Au<sub>2</sub>Ca<sub>2</sub>PSb (P3m1); HSE12s; computed band gap: 0.00 eV
Hf3N (P6322), (11-20) surface, 5.5 Å film; DFT-PBEsol; surface energy: 2.71 J/m2
PbRb<sub>2</sub>O<sub>3</sub>(100) surface (Pnma), thickness t = 9.1 Å; DFT-PBEsol; surface energy: 0.97 J/m2
CBiO3 (R-3m); DFT (LDA); volume: 13.0 Å³/atom
NbCrCN(11-20) surface (R3m), thickness t = 4.6 Å; DFT-PBEsol; net magnetic moment: 0.09 μB/atom
In<sub>2</sub>CuLiSe<sub>4</sub> (I-42m), Cd<sub>In</sub> defect, sublattice concentration 1/8; PET-MAD-S 1.6 (machine-learned potential); substitution energy: 0.47 eV
AlZnAgTe<sub>3</sub> (P1); DFT-r2SCAN; volume: 30.1 Å³/atom
TaCo5 (Cmmm), (100) surface, 3.6 Å film; DFT-HSE06 (remark: doubtful); work function: 4.14 eV
BiSrO<sub>2</sub>Br(010) surface (P2<sub>1</sub>/m), thickness t = 8.5 Å; MACE-MPA-0 (machine-learned potential); surface energy: 0.45 J/m2
CuLa<sub>3</sub> (Pnma); PET-OMat-S (machine-learned potential); formation energy: -0.07 eV/atom
W<sub>2</sub>V (I4/mmm), Sn<sub>V</sub> defect, sublattice concentration 1/9; DFT-HSE06; substitution energy: 2.25 eV
InPd<sub>12</sub>Zr<sub>3</sub> (P4/mmm), Au<sub>Pd</sub> defect (site 3 of 5), sublattice concentration 1/24; r2SCAN+SOC; density of states within about 0.4 eV of the Fermi level: 0.117 states/eV per atom